Calculated properties

Formula & Space group & Case & Functional & Remark & Result \\
\hline
WC-type MoC & - & [0001]–[11-20] shear strain: +1.8% & r2SCAN & - & ⟨dNN⟩ 2.176 Å; distance from molybdenum to the closest atom in its first coordination shell 2.176 Å; distance from molybdenum to the furthest atom in its first coordination sphere 2.210 Å \\
AgCuIn2S4 & I-42m & [001]–[110] shear strain: +1.12% & HSE06 & - & ⟨dNN⟩ 2.399 Å; distance from indium to the closest atom in its first coordination shell 2.483 Å; distance from indium to the furthest atom in its first coordination sphere 2.486 Å \\
Cr2Ni2C & R-3m & with the lattice vectors of Cr2Rh2C & r2SCAN & - & ⟨dNN⟩ 2.238 Å; mean bond length between the Ni site and its 12 nearest neighbours 2.677 Å \\
Yb3PbC & Pm-3m & - & r2SCAN & doubtful: two programs disagree under PBEsol & ⟨dNN⟩ 2.670 Å; a 4.932 Å; mean bond length between the Pb site and its 12 nearest neighbours 3.488 Å \\
Mg3Y3RhCuZn & P-62c & [1-100]–[11-20] shear strain: +3.38% & r2SCAN & - & ⟨dNN⟩ 2.815 Å; distance from yttrium to the closest atom in its first coordination shell 2.948 Å; distance from yttrium to the furthest atom in its first coordination sphere 3.415 Å \\
FeRh2Al3 & P4/mmm & [100]–[001] shear strain: +5.4% & r2SCAN & - & ⟨dNN⟩ 2.469 Å; distance from iron to the closest atom in its first coordination shell 2.424 Å; distance from iron to the furthest atom in its first coordination sphere 2.503 Å \\
Mg4NiPdGe2 & P-6m2 & on the lattice of Mg4PtPdGe2 & r2SCAN & - & ⟨dNN⟩ 2.658 Å; mean bond length between the Ni site and its 11 nearest neighbours 2.772 Å \\
MnZrO3 & R3c & +1.5% biaxial strain in (0001), no Poisson relaxation & r2SCAN & - & ⟨dNN⟩ 2.081 Å; distance from manganese to the closest atom in its first coordination shell 2.137 Å; distance from manganese to the furthest atom in its first coordination sphere 2.356 Å \\
SnMoS4 & - & freestanding sheet & r2SCAN & - & ⟨dNN⟩ 2.447 Å; thickness d from the bottommost to the topmost atom 3.158 Å; a 5.756 Å; unit cell dimension b 7.141 Å; mean bond length between the Sn site and its 6 nearest neighbours 2.645 Å \\
Ba2AlBiO6 & I4/mmm & on the lattice of Sr2AlBiO6 & HSE06 & - & ⟨dNN⟩ 2.094 Å; mean bond length between the Ba site and its 8 nearest neighbours 2.799 Å \\
Ge2Hg2STe3 & P4/mmm & with the lattice vectors of Ge2Sn2STe3 & r2SCAN & - & ⟨dNN⟩ 2.712 Å; mean bond length between the Hg site and its 6 nearest neighbours 3.028 Å \\
TiNi2Sb & Fm-3m & with the lattice vectors of ZrNi2Sb & PBEsol & - & ⟨dNN⟩ 2.701 Å; mean bond length between the Ti site and its 8 nearest neighbours 2.701 Å \\